Calculated properties

Sc4Rh2CuZn (R-3m) / MACE-MPA-0 (machine-learned potential) / heat of formation -0.7 eV per atom
PdAuIn₄ (P4/mmm, tetragonal), Bᵢ⁰ defect, 24 atoms per supercell / hybrid DFT (HSE06) / electronic density of states near the Fermi level (within about 0.4 eV) 0.279 states/eV per atom
Ga₆AlAs₅Sb₂ (P1, triclinic), Te_Sb defect (next to 3 Al and 1 Ga), on 1 of 6 sublattice sites / hybrid DFT (HSE06) (remark: doubtful: it includes the strain energy of another functional's geometry) / substitution energy 0.4 eV
K2HfH6 (P-62m), (10-10) surface, 5.4 Å film / hybrid DFT (HSE06) / VBM depth below vacuum 4.3 eV
Pb3Bi2S6 (C2/m), Al substituting for Pb (site 3 of 3), 8.33% Al / hybrid DFT (HSE06) / calculated widest band gap in the vicinity of the Fermi level 1.112 eV / calculated energy separation between the highest filled and lowest empty states 0.000 eV
Mg6In8Ga (R-3), (0001) surface, 12.2 Å film / DFT (LDA) (remark: doubtful) / electronic density of states near the Fermi level (within about 0.2 eV) 0.353 states/eV per atom
LaRhNiSi₂(100) surface (I4̄m2, tetragonal), slab thickness = 4.1 Å / DFT (r2SCAN) / electronic density of states near the Fermi level (within about 0.2 eV) 0.838 states/eV per atom
full-Heusler ZrNi₂Ga(110) surface, slab thickness = 10.7 Å / hybrid DFT (HSE06) / electronic density of states near the Fermi level (within about 0.2 eV) 0.420 states/eV per atom